{"formula": "one Al adatom on unsupported puckered single-layer SnS", "xc": "dielectric-dependent range-separated hybrid r2SCAN", "remark": "the defect holds the carrier little better than the perfect sheet does; the same atoms are lower as another defect; an unsure charge correction; such values missed their lab check", "transition level above valence band (-1/-2) [eV]": 2.93, "transition level below conduction band (-1/-2) [eV]": 0.16, "transition level relative to the vacuum level (-1/-2) [eV]": -2.75}
{"formula": "Mg3CdTe4", "sg": "P-43m, cubic", "case": "Sb substituting for Te (SbTe), atomically ordered alloy", "xc": "HSE06", "remark": "spin-orbit coupling matters here, and is left out; a charge may not be stable; the host's gap may be too narrow; not checked against measurements", "transition level above valence band (+3/+2) [eV]": 0.13, "transition level below conduction band (+3/+2) [eV]": 2.62, "transition level above valence band (+2/+1) [eV]": 0.18, "transition level below conduction band (+2/+1) [eV]": 2.57}
{"formula": "monoclinic HfO2", "sg": "P21/c", "case": "Sr on Hf's site next to Ti on Hf's site, in its lowest form at each charge", "xc": "DD-r2SCAN", "remark": "the pair may not be bound; not checked against measurements", "transition level above valence band (-2/-3) [eV]": 4.80, "pressure coefficient of the transition level's height above the valence band (-2/-3) [meV/GPa]": 24, "pressure coefficient of the transition level's depth below the conduction band (-2/-3) [meV/GPa]": -16}
{"formula": "galena (PbS)", "sg": "Fm-3m, cubic", "case": "As substituting for Pb (AsPb)", "xc": "r2SCAN+rVV10 with HSE06 band edges + a hydrogenic model with r2SCAN's band mass", "remark": "spin-orbit coupling matters here, and is left out; this method missed its lab check", "transition level above valence band (+1/0) [eV]": 0.80, "transition level below conduction band (+1/0) [eV]": 0.00}